| Compound | Space group | Case | expt. | Method | Remark | Result |
|---|---|---|---|---|---|---|
| intermetallic Hf4Ta4MnRu7 | No. 215 | - | - | OFR2 | - | volume 16 Å³ per atom |
| molybdenum monocarbide | No. 194 | - | MoC (phase not stated): Debye temperature 620 K | HSE06 hybrid DFT | - | elastic Debye temperature 772.7 K |
| intermetallic Co2Pt2Ni3 | No. 166 | uniaxially strained by -1.2% along [1-100] | - | DFT (PBEsol) | - | volume 12 Å³ per atom |
| Ga7P2AsSb4 | No. 160 | - | - | DFT-LDA | doubtful: it includes the strain energy of another functional's geometry | formation energy -0.2 eV per atom |